DFT results

According to DFT-r2SCAN, K2GdCuMo2O10 [P-1] has an E_f of -2.24 eV per atom.
According to DFT-r2SCAN, Ni2B [I4/mcm] (no spin) has an E_f of -0.29 eV per atom. As measured, Ni2B (tetragonal, I4/mcm) has a formation enthalpy of -63.8 kJ/mol (298 K).
At the DFT-r2SCAN level, Mn₃Al [Fm3̄m, No. 225] shows an E_f of -0.16 eV per atom.
At the DFT-PBE level, SrZnSi [P6₃/mmc, No. 194] shows an E_f of -0.44 eV per atom.